Computed values

DFT (PBEsol) run on Na2H4GaO4Cl (space group P4/nmm) finished: low-frequency dielectric constant = 6.3
DFT (PBEsol) run on Mg2PtO4 (space group Cmmm) finished: low-frequency dielectric constant = 8.6
DFT (PBEsol) run on Rb6H4ClF (space group C2/m) finished: low-frequency dielectric constant = 8.9
DFT (PBEsol) run on rock salt NaCl, (110) biaxial strain, ε = +1.5% finished: low-frequency dielectric constant = 6.4; vs expt.: unstrained NaCl (halite, Fm-3m): static permittivity = 5.9 (100 Hz to 10 MHz)
DFT (PBEsol) run on ordered AlP0.2As0.6Sb0.2 (space group Imm2) (remark: doubtful) finished: low-frequency dielectric constant = 11.9
DFT (PBEsol) run on Cs3TeO3F3 (space group R3) finished: low-frequency dielectric constant = 9.3
DFT (PBEsol) run on Cs3RbOI2 (space group Immm) (remark: doubtful) finished: low-frequency dielectric constant = 9.2
DFT (PBEsol) run on MgZn2O3 (space group I-4m2), (110) biaxial strain, ε = +1% finished: low-frequency dielectric constant = 8.4
r2SCAN meta-GGA run on RbUO3Cl (space group P21/m) finished: low-frequency dielectric constant = 10.1
r2SCAN meta-GGA run on Li6TeO6 (lithium orthotellurate) (space group R-3) finished: low-frequency dielectric constant = 10.7
DFT (PBEsol) run on InAlO3 (space group R3c), (10-10) biaxial strain, ε = -2% finished: low-frequency dielectric constant = 13.9
DFT (PBEsol) run on B4P3As (space group P3m1), sheared by +3.6% between the [11-20] and [1-100] axes finished: low-frequency dielectric constant = 9.6